[DFT (r2SCAN)] wurtzite ZnO with Cd on 8.33% of the cation sites, (0001) film at -2% biaxial strain, one quasi-random Zn44Cd4O48 cell, single domain (remark: the same calculation in r2SCAN+rVV10 missed its lab check): piezoelectric strain coefficient d33,f of a clamped thin film, normal to the film plane = 4.29 pm/V
[r2SCAN+rVV10] polar orthorhombic (Pca21) HfO2 with Al on 6.25% of the cation sites and W on 3.12% of the cation sites, stress-free, one quasi-random Hf29Al2WO64 cell, single domain, axis 1 the long one and 3 along the polarization as counted from fluorite (remark: not checked against measurements): clamped-film piezoelectric coefficient d33,f along c = -4.33 pm/V
[DFT (r2SCAN)] Pca2₁ ZrO₂ with 6.25% Al on cation sites and 3.12% Cl on anion sites, fully relaxed, one Zr₃₀Al₂O₆₂Cl₂ special quasirandom structure (SQS), single-domain, x_1 along the long axis and x_3 along P, with P referenced to fluorite (remark: not checked against measurements): clamped-film piezoelectric coefficient d33,f along c = -5.26 pm/V
[DFT (LDA)] Mg-doped polar orthorhombic Hf₀.₅Zr₀.₅O₂ (Pca2₁) with Mg on 6.25% of cation sites and charge-compensating vacancies on 3.12% of O sites, (111) thin film under -2% epitaxial strain, equal biaxial, one Hf₁₅Zr₁₅Mg₂O₆₂ SQS supercell, single-domain, Cartesian 1 along the longest lattice vector of the polar cell, 3 along +P with fluorite as the zero of polarization (remark: not checked against measurements): piezoelectric strain coefficient d33,f of a clamped thin film, normal to the film plane = -2.94 pm/V